| formula | symmetry | system | method | remark | result | experiment |
|---|---|---|---|---|---|---|
| tetragonal rhodium palladium silicide Rh2PdSi2 | P4/mbm, No. 127 | - | GGA-PBEsol | - | density of states within about 0.2 eV of the Fermi energy 0.384 states/eV per atom; Voigt–Reuss–Hill shear modulus 78.96 GPa; isotropic Young's modulus in the Voigt–Reuss–Hill (VRH) scheme 213.1 GPa; elastic modulus C11 328.2 GPa; elastic modulus C12 216.9 GPa; elastic modulus C13 153.8 GPa | - |
| orthorhombic bismuth indium sulfide BiInS3 (001) | Pnma, No. 62 | film thickness 6.5 Å | r²SCAN | - | E_surf 0.14 J/m2 | - |
| orthorhombic ordered GeS0.5Te0.5 | Pmc2_1, No. 26 | sheet, 4-layer slab | rVV10 | doubtful | ionization potential 4.04 eV | - |
| orthorhombic ordered Sc0.5In0.5N | Pmc2_1, No. 26 | - | HSE | - | computed bandgap energy 2.83 eV | - |
| B1 table salt (001) | - | film thickness 8.4 Å | MS2 | - | E_surf 0.20 J/m2 | surface energy = 0.3 J/m² ((001) face, extrapolated to 0 K, cleavage or contact angle) |
| Cr3Pt2Au3 | Cmmm | - | PET-OMat-S (machine-learned potential) | not the ground state | ΔEf 0.03 eV per atom | - |
| Cu4MnSe4 | I-42m | - | r²SCAN | - | density of states within about 0.2 eV of the Fermi energy 0.461 states/eV per atom; spin polarization near EF 48.82 %; maximum local spin moment 3.876 μB | - |
| YScAlInN4 | Cm | - | GGA-PBEsol | - | density 5.923 g/cm^3; average distance from each atom to its closest neighbor 2.187 angstrom; a-axis length 10.67 angstrom; unit cell dimension b 3.208 angstrom; lattice constant c 5.509 angstrom; β angle of the conventional unit cell 99.45 deg | - |
| CaPt4Ge2 | P42/mnm | - | HSE | doubtful: it includes the strain energy of another functional's geometry | ΔEf -0.80 eV per atom | - |
| tetragonal Ba9SrCa2 intermetallic | P4/mmm, No. 123 | neutral antisite calcium on the barium sublattice (Ca_Ba) (site 1 of 4), 24-atom supercell, referenced to the pure elements | r²SCAN | - | E_f 0.15 eV | - |
| orthorhombic TiMo6 intermetallic | Fmmm, No. 69 | (010) face, film thickness 11.1 Å | DFT-LDA | - | density of states within about 0.2 eV of the Fermi energy 0.872 states/eV per atom | - |
| tetragonal Rh8Pd intermetallic | I4/mmm, No. 139 | (110) face, film thickness 11.4 Å | HSE | - | work function 5.23 eV | - |
| tetragonal beryllium nickel silicide BeNi2Si | P4/mmm, No. 123 | neutral missing beryllium atom (V_Be), 32-site supercell | r2SCAN+rVV10 | - | density of states within about 0.4 eV of the Fermi energy 0.450 states/eV per atom | - |
| tetragonal TiRu3Al2 intermetallic | P4/mmm, No. 123 | neutral antisite aluminum on the ruthenium sublattice (Al_Ru) (next to 8 Al), 24-atom supercell, referenced to the pure elements | SevenNet-0 (machine-learned potential) | - | E_f 0.03 eV | - |
| rhombohedral Cs4KCuBi2 intermetallic | R-3m, No. 166 | - | BEEF-vdW | - | average volume per atom 49.8 A^3/atom | - |
| HfTi2Al2 intermetallic | - | (100) film, ca. 7 Å thick, in the ordered crystal's own setting, outermost Al sites occupied by Mg | HSE12s | doubtful | work function 3.78 eV | - |
| orthorhombic titanium iron ruthenium germanide Ti3Fe5RuGe3 | Imm2, No. 44 | - | BEEF-vdW | - | ΔEf -0.48 eV per atom | - |
| tetragonal Sc10Ge4N3 | I4/mmm, No. 139 | neutral missing nitrogen atom (V_N) (site 2 of 2), 34-atom supercell, referenced to the pure elements | r²SCAN | - | E_f 4.69 eV | - |
| orthorhombic La4Ni3O8 (La438) | Fmmm, No. 69 | iridium substitutional on nickel (Ir_Ni) (site 1 of 2), 1 in every 6 substituted | HSE | doubtful: the cell isn't fully relaxed | energy of substitution -1.95 eV | - |
| trigonal barium titanium vanadium oxide BaTiV2O8 | P-3m1, No. 164 | sulfur substitutional on oxygen (S_O) (1-fold site), 1 in every 24 substituted | mBEEF | doubtful: it includes the strain energy of another functional's geometry | energy of substitution 2.46 eV | - |
| trigonal Mg3RhPt2 intermetallic | P-3m1, No. 164 | neutral missing rhodium atom (V_Rh), 48-site supercell | r²SCAN | - | average outward displacement of the defect's nearest neighbors -0.034 angstrom; largest displacement magnitude among host-lattice atoms 0.049 angstrom | - |
| tetragonal lanthanum uranium arsenide LaUAs2 | P4/mmm, No. 123 | - | MS-PBEl | - | density of states within about 0.4 eV of the Fermi energy 1.043 states/eV per atom; spin polarization near EF 75.85 %; maximum local spin moment 2.434 μB; UAs–LaAs mixing energy (Fm-3m endmembers as reference) 82.42 meV atom⁻¹ | - |
| tetragonal Zr2FeNi9 intermetallic | P4/mmm, No. 123 | neutral antisite zirconium on the nickel sublattice (Zr_Ni) (site 4 of 4), 48-site supercell | r²SCAN | - | average outward displacement of the defect's nearest neighbors 0.106 angstrom; largest displacement magnitude among host-lattice atoms 0.179 angstrom | - |
| tetragonal Ag2ZnIn intermetallic | I4/mmm, No. 139 | (100) face, film thickness 6.2 Å | r²SCAN | doubtful | density of states within about 0.2 eV of the Fermi energy 0.467 states/eV per atom | - |
| NiSi (nickel monosilicide) | - | (001) film, ca. 8 Å thick | DFT-LDA | - | density of states within about 0.2 eV of the Fermi energy 0.450 states/eV per atom | - |
| tetragonal FePtNi2 intermetallic | I-4m2, No. 119 | molybdenum substitutional on iron (Mo_Fe), with 12.5% molybdenum | GGA-PBEsol | - | density of states within about 0.4 eV of the Fermi energy 1.073 states/eV per atom; spin polarization near EF -28.60 %; total magnetization of the cell 29.81 μB; maximum local spin moment 2.962 μB | - |
| hexagonal Zr5Sb3Se | P6_3/mcm, No. 193 | neutral native selenium interstitial (Se_i), 36-site supercell | HSE | - | density of states within about 0.4 eV of the Fermi energy 0.440 states/eV per atom | - |
| rhombohedral scandium molybdenum oxide ScMoO2 (11-20) | R-3m, No. 166 | film thickness 9.1 Å | r2SCAN+rVV10 | doubtful: a missing or small moment may come from starting with too little spin, or none | work function 2.57 eV | - |
| cubic ordered W0.5Mo0.5 (111) | Fd-3m, No. 227 | film thickness 3.6 Å | DFT-LDA | - | density of states within about 0.2 eV of the Fermi energy 2.012 states/eV per atom | - |
| HfZrCTe | P-3m1 | neutral Te-on-Hf antisite, 32-atom cell | r²SCAN | - | average outward displacement of the defect's nearest neighbors 0.211 angstrom; largest displacement magnitude among host-lattice atoms 0.223 angstrom | - |
| tetragonal lanthanum nickel gold germanide La2NiAu3Ge4 | P-4m2, No. 115 | neutral missing germanium atom (V_Ge) (site 2 of 3), 30-site supercell | r²SCAN | - | density of states within about 0.4 eV of the Fermi energy 0.491 states/eV per atom | - |
| orthorhombic hafnium bismuth antimonide Hf4Bi5Sb3 | Fmm2, No. 42 | - | PET-MAD-S 1.6 (machine-learned potential) | - | Voigt–Reuss–Hill shear modulus 28.84 GPa; isotropic Young's modulus in the Voigt–Reuss–Hill (VRH) scheme 77.67 GPa; ω_max(Γ) of the simulation cell 176.6 cm-1; HfSb2–HfBi2 mixing energy (P4/nmm endmembers as reference) 4.649 meV atom⁻¹; Poisson's ratio (Voigt–Reuss–Hill average) 0.347; isotropic aggregate VP 3.293 km/s | - |